{"compound": "monoclinic HfO2", "space_group": "#14", "system": "vacancy-Sr pair (V_{O}–Sr_{Hf}), charge 0, on the O site with 3 Hf at 2.04 to 2.14 Å, atom: O with 2 Hf at 1.95 to 2.05 Å and 1 Sr at 2.27 Å, 2.3 Å from the defect", "method": "r2SCAN ΔSCF", "remark": "such values missed their lab check", "O 1s binding energy shift with respect to the corresponding site in the pristine bulk [eV]": -0.72, "O 1s binding energy minus its site-averaged value in the defect-free lattice [eV]": -0.96, "O 1s BE shift due to initial-state effects, relative to the same lattice site in the pristine bulk [eV]": -0.76, "final-state contribution to the O 1s core-level shift relative to the same site in the perfect crystal [eV]": 0.04}
{"compound": "hydroxylated (101) face of α-cristobalite SiO2 with 4.9 OH nm⁻² present as single silanols", "system": "band of the bend of NH bonded to Hf and N (the lower in wavenumber of 2 such; one mode per cell) at the reacting site after the step O-HfCl3* + Me2NNH2 → O-HfCl2(NHNMe2)* + HCl (earlier: HfCl4 binds at O-H and loses Cl as HCl), in-plane cell area of 1.6 nm²", "method": "DFT-PBEsol", "remark": "not checked against measurements; the product may have lower forms; less sure, as it couples to atoms that were held", "IR intensity per cell with the field normal to the surface [km/mol]": 30}